Computed values

Formula & Space group & Method & Result \\
\hline
Th6Mn23-type Zr6Fe23 & - & r²SCAN & crystal density 7.51 g/cm3; E_compound − E_competing phases 5 meV/atom; cohesive energy Ec 5.01 eV per atom; DOS at EF 0.57 per eV per atom \\
cubic La4RhH12 & Im-3m, No. 229 & r²SCAN & atomic volume 12 Å³/atom \\
orthorhombic Hf3TiNi2Pd2Ge4 & Cmm2, No. 35 & r2SCAN with the gap of HSE06, with independent particles & thin-film extinction coefficient (k) at λ = 365 nm 2.57; refractive index n of the film at 365 nm 3.75 \\
rhombohedral Sn4O3S & R3, No. 146 & r2SCAN+rVV10 & net magnetization 0.0 Bohr magnetons per atom \\
cubic Cs2HgCdBr6 & Fm-3m, No. 225 & r²SCAN & net magnetization 0.0 Bohr magnetons per atom \\
triclinic YbYHf2Si8C3N11 & P1, No. 1 & r²SCAN & enthalpy of formation -1.3 eV per atom \\
cubic Ti3Ni2Al & Fd-3m, No. 227 & PBEsol & enthalpy of formation -0.4 eV per atom \\
hexagonal MoAl2 & P6_222, No. 180 & r²SCAN & hyperbolic bandwidth 0.00 eV; chroma C* 23; CIELAB lightness 68; a* 23; CIELAB b* 3; smallest principal plasma frequency ħω_p 2.41 eV \\